Compound  Symmetry  System  Theory  Remark  Result
ScCuSeS  Cm  -  DFT-r2SCAN  -  bulk modulus 83 GPa
(11-20) WMo2CrN4 surface  P-6m2  film 7.0 angstroms in thickness  DFT-PBEsol  -  surface energy 2.69 J/m2
TiAl3-type Pd3In  I4/mmm  vanadium incorporated on the In sublattice, site fraction 1/8  DFT-HSE06  doubtful  net spin moment of the cell 2.582 μB
MgCoAs  Pnma  -  DFT-PBEsol  without LO-TO splitting  top optical phonon 298 cm-1
La5Co2Te  Fmmm  point defect Ni_Co, site fraction 1/8  DFT-r2SCAN  -  density of states within about 0.4 eV of the Fermi level 0.910 states/eV per atom
MoIr2  Cmcm  -  PET-OMat-S (machine-learned potential)  -  volume 14.8 Å³/atom
RbKAgP  Amm2  point defect Na_Rb, site fraction 1/8  DD-RSH-CAM  -  computed widest gap near the Fermi level 2.247 eV; computed gap between filled and empty levels 2.247 eV
AgInP2Se6  P-31c  sheet, 4 layers  HSE06+D3  -  mean distance to the nearest neighbour 2.310 Å; height between the outermost atoms 23.80 Å; mean spacing of the layers 6.755 Å